According to DFT-r2SCAN, the Al-F complex formed by replacing two Cu atoms with one Al and one F in cubic copper (Fm-3m, #225) (108-site supercell, 2.97 Å apart, on lattice sites 2.53 Å apart, sharing no host neighbours) has a relaxation volume change ΔV_rel on pairing of 0.6 Å^3, a largest displacement among the host lattice atoms of 0.08 angstrom, a QTAIM atomic charge q(Al) of 1.68 e, a minimum Al-Cu distance of 2.52 angstrom, a displacement of Al from the ideal lattice site of 0.02 angstrom and a QTAIM atomic charge q(F) of -0.76 e.
At the DFT-r2SCAN level, the Ti_Mo-N_i pair in cubic molybdenum (Im-3m, #229) (108-site supercell, 2.15 Å apart, sharing 4 host neighbours, N beside 5 Mo) shows a relaxation volume change ΔV_rel on pairing of 0.1 Å^3, a largest displacement among the host lattice atoms of 0.35 angstrom, a QTAIM atomic charge q(Ti) of 1.28 e, a minimum Ti-Mo distance of 2.76 angstrom, a displacement of Ti from the ideal lattice site of 0.09 angstrom and a QTAIM atomic charge q(N) of -1.55 e.